## C1 N3 Zr4 (space group Pm-3m), neutral C interstitial, 32-atom cell, chemical potentials of the pure elements
r2SCAN meta-GGA results
remark: doubtful: it includes the strain energy of another functional's geometry
E_f: 4.70 eV

## WC-type NbN, neutral vacant Nb site, Nb-rich limit, 36-atom supercell
DFT (PBE) results
E_f: 3.36 eV

## Al2 Co1 Cu1 (space group P4/mmm), neutral Al-on-Cu antisite, 32-atom cell, chemical potentials of the pure elements
DFT (PBE) results
E_f: 0.92 eV

## Au2 O3 (space group Fdd2), neutral vacant O site (2-fold site), Au-rich limit, 30-atom supercell
PET-OMAD-S+D3(BJ) (machine-learned potential) results
E_f: 0.99 eV

## N6 Nb5 Ta1 (space group Pmm2), neutral vacant N site (site 3 of 4), 24-atom cell, chemical potentials of the pure elements
optB88-vdW results
remark: doubtful: it includes the strain energy of another functional's geometry
E_f: 5.28 eV

## Ir1 Se1 Te1 (space group R3), neutral vacant Te site (site 1 of 2), 24-atom cell, chemical potentials of the pure elements
DFT (PBE) results
E_f: 1.63 eV

## cubic K2SiF6 (space group Fm-3m), neutral vacant K site, 36-atom cell, chemical potentials of the pure elements
r2SCAN meta-GGA results
E_f: 7.88 eV

## Pt1 S1 (space group P42/mmc), neutral vacant Pt site, in-plane strain: -0.75% biaxial, plane: (001), cell size: 32 atoms, μ_S at the S-rich limit
DFT (PBEsol) results
E_f: 1.11 eV

## Ge1 O4 Si1 (space group C2221), neutral vacant Si site, 24-atom cell, chemical potentials of the pure elements
DFT (PBE) results
E_f: 14.00 eV

## Mg2 S4 Se1 Zn3 (space group R3m), neutral vacant Zn site (site 3 of 3), 40-atom cell, chemical potentials of the pure elements
PET-OMat-S (machine-learned potential) results
E_f: 3.68 eV

## C1 Hf2 N2 Zr1 (space group Imm2), neutral vacant Zr site, 30-atom supercell, -1% in-plane biaxial strain, (001)-oriented in the ordered crystal's frame, pure-element reservoirs
PET-MAD-S 1.6 (machine-learned potential) results
E_f: 3.66 eV

## Mo1 S2 Se2 W1 (space group P-6m2), neutral Se interstitial, 24-atom cell, chemical potentials of the pure elements
PBE+D3(BJ) results
E_f: 3.72 eV